- h-magnesium oxide(10-10) slab, d$_{slab}$ = 12.2 Å: PBE surface energy σ 1.07 J/m^2 [lab value: MgO (Fm-3m): mean surface energy 1 J/m² (298 K, in vacuum or inert gas)]
- AlBP$_2$ (space group P-4m2): PBEsol volume 15.7 Å³/atom
- PbCdSSe(11-20) slab (space group R3m), d$_{slab}$ = 6.1 Å: optB86b-vdW (remark: doubtful: it includes the strain energy of another functional's geometry) surface energy σ 0.52 J/m^2
- ordered Sn$_{0.5}$Ge$_{0.5}$Te (space group Pm): PET-OMat-S (machine-learned potential) volume 31.3 Å³/atom